Simulation summary

According to r²SCAN, PtAu4 (I4/m) (under biaxial strain of +0.75% in the (100) plane) (remark: without LO-TO splitting) has a top optical phonon of 136 cm-1.

According to PBEsol, LiYAl4 (P-3m1) has a volume of 19.0 Å³/atom.

According to r²SCAN, Al5Zn (P-6m2) has a calculated band gap of 0.00 eV.

According to PET-MAD-S 1.6 (machine-learned potential), In5GaAs3PSb2 (P1) (+2.4% biaxial strain in the (010) plane) has an energy relative to the unstrained cell of 7.497 meV/atom and a mean in-plane stress, positive in tension of 1.677 GPa.

According to PBEsol, CsK2Au3Bi2 (R-3m) (using the CsRb2Au3Bi2 cell parameters) has a calculated smallest direct gap of 0.949 eV.

According to CHGNet 0.3.0 (machine-learned potential), HfTa2WO10 (P4mm) (remark: without LO-TO splitting) has a top optical phonon of 949 cm-1.

According to HSE06, Be2Cd2Se3S (Cm) has a mean electron mass of 0.20 m_e.

At the r²SCAN level, FeAl3 (P42/mnm) (on the lattice of FeIn3) shows a lowest optical phonon at the zone centre (negative if imaginary) of 87.55 cm⁻¹.